Simulation summary

MACE-MPA-0 (machine-learned potential) run on Rb2Y2S3O (Pm) finished: Hill-averaged shear modulus GH = 23.80 GPa, isotropic Young's modulus in the Voigt–Reuss–Hill (VRH) scheme = 59.29 GPa, Poisson's ratio (Voigt–Reuss–Hill average) = 0.245, longitudinal wave velocity of the polycrystalline aggregate = 4.351 km s⁻¹, transverse acoustic velocity vT in polycrystalline form = 2.527 km s⁻¹, θD from elastic constants = 283.0 K